Crystal, Symmetry, Case, Theory, A(¹³C) principal value (smallest in magnitude) [MHz], Intermediate-magnitude principal value of the ¹³C hyperfine tensor [MHz], Largest-magnitude principal value of the ¹³C hyperfine tensor [MHz], Part of the ¹³C hyperfine constant a_iso due to core-electron spin polarization [MHz]
4H-SiC, P63mc, "vacancy of C, 4H polytype, charge -1, spin 1/2, on the quasi-cubic site of C, about Cs symmetry, nucleus: C with 4 Si at 1.87 to 1.93 Å, 1.93 Å from the atom with the most spin, mean of 2 alike", DFT-HSE06, 35.5, 35.8, 50.6, -4.40